[r2SCAN] Ce2HfTiN5 (space group Cmc21): E_form = -1.7 eV/atom
[r2SCAN+rVV10] Rb₂MgThSe₄ (space group P2/m): valence-band separation Ev1 − Ev2 = 0.12 eV
[r2SCAN] K₂TlAl₃F₁₂ (space group R3̄m): E_form = -3.5 eV/atom
[r2SCAN+rVV10] KTl3Ce2Se6 (space group C2/m): formation energy relative to the convex hull = 55 meV/atom, E_coh per atom = 4.02 eV/atom, crystallographic density Dx = 6.36 g/cc, formation energy with SOC = -1.250 eV/atom
[r2SCAN] NiPt (space group P2/m): Bader volume averaged over Ni sites = 10.2 Å3, Bader volume averaged over Pt sites = 16.2 Å3
[r2SCAN+rVV10] C₁₁H₁₁Br₂N₂Sb (space group P2₁/m): valence-band separation Ev1 − Ev2 = 0.00 eV
[r2SCAN] NaBa3Gd3Si6O20 (space group Ama2): total magnetic moment per atom = 0.0 μB per atom
[r2SCAN] ThCoGa₄ (space group Cmcm): C_abs/V of a small sphere in water (400–700 nm) = 12 μm²/μm³, C_abs/V of a small sphere in water (700–1350 nm) = 4.2 μm²/μm³